First-principles data

Compound & Space group & Method & Remark & Result \\
\hline
Ga2Ti7O6 & C2/m & r²SCAN & - & shear modulus 103 GPa; Young's modulus 259 GPa \\
NbNaSe2 & P63/mmc, No. 194 & r²SCAN+rVV10 & - & lattice thermal conductivity along a at 300 K by the Boltzmann equation in r2SCAN 12.63 W/(m K); lattice thermal conductivity along b at 300 K by the Boltzmann equation in r2SCAN 12.63 W/(m K); lattice thermal conductivity along c at 300 K by the Boltzmann equation in r2SCAN 4.62 W/(m K); free path beyond which half of the heat is carried at 300 K by the Boltzmann equation in r2SCAN 27.6 nm; mean lattice thermal conductivity with one isotope of each element at 300 K by the Boltzmann equation in r2SCAN 10.38 W/(m K); share of the heat-carrying phonons' scattering that is by four-phonon collisions at 300 K by the Boltzmann equation in r2SCAN 7.0 % \\
NaGeTe2 & P-1, No. 2 & r²SCAN & - & calculated least direct gap 0.80 eV \\
Ta2ZrC & Cmmm, No. 65 & r²SCAN, from the optical spectrum & - & plasma energy of the free electrons 4.32 eV \\
WNb4Se10 & R3m, No. 160 & r²SCAN+rVV10 & - & shear modulus 28 GPa; Young's modulus 69 GPa \\
La2Te & Pnma, No. 62 & PBEsol & - & shear modulus 20 GPa; Young's modulus 52 GPa \\
MnMg4S5 & I-4, No. 82 & r²SCAN+rVV10 & without LO-TO splitting & highest zone-center phonon frequency 349 cm-1 \\
CdCu2O4 & I41/a, No. 88 & Boltzmann equation in r²SCAN+U & - & share of the lattice thermal conductivity that is tunnelling between modes at 300 K by the Boltzmann equation in r2SCAN+U 3.93 %; ratio of the best direction's lattice thermal conductivity to the worst's at 300 K by the Boltzmann equation in r2SCAN+U 1.26; lattice thermal conductivity in its worst direction at 300 K by the Boltzmann equation in r2SCAN+U 8.50 W/(m K); mean width of the phonons, as a share of their frequency, at 300 K by the Boltzmann equation in r2SCAN+U 1.48 %; mean lattice thermal conductivity at 300 K by the Boltzmann equation in r2SCAN+U 9.24 W/(m K) \\
Bi2K & Fd-3m, No. 227 & PBEsol & - & phonon-limited resistivity at 300 K along the best direction 26.85 μΩ cm; ratio of the highest to the lowest resistivity by direction 1.00; phonon-limited resistivity at 77 K by Ziman's formula 6.38 μΩ cm; rise of the phonon-limited resistivity with temperature at 300 K 0.337 % per K; Drude lifetime of the electrons at 300 K 4.4 fs; plasma energy in PBEsol 6.40 eV \\
WGdBaKO6 & F-43m, No. 216 & r²SCAN & the magnetic order is undecided & net magnetic moment 0.70 μB/atom \\
ZrGeSb & P4/nmm, No. 129 & r²SCAN & - & root-mean-square Fermi velocity 7.09 10⁵ m/s; plasma frequency along a 5.17 eV; plasma frequency along b 5.17 eV; plasma frequency along c 2.34 eV \\
In5Hg2Te2 (131) surface & Cmce, No. 64 & r²SCAN+rVV10 & perhaps lowered by a distortion & surface energy 0.48 J/m2 \\